| compound | system | theory | remark | ratio of free-electron concentration to dopant concentration |
|---|---|---|---|---|
| ZnO (space group P63mc) doped with 2.6×10²¹ cm⁻³ H (6.25% of the O sublattice) | neutral impurities periodically arranged on sites of 3m symmetry, undoped crystal's r2SCAN cell dimensions, no spin-orbit interaction | LAK on r2SCAN geometries | not checked against measurements; another form is close in energy, and other methods may prefer it | 1 |
| tungsten-doped R3m InGaZnO4 with a dopant concentration of 1.4×10²¹ cm⁻³ (11.1% of the gallium sites) | periodically doped crystal, Ga and Zn segregated by layer, neutral dopants in a Cs configuration, cell held at the pristine r2SCAN size and shape, no spin-orbit interaction | LAK on r2SCAN geometries | not checked against measurements; another form is close in energy, and other methods may prefer it; one dopant per cell can't show mixed charge states | 1 |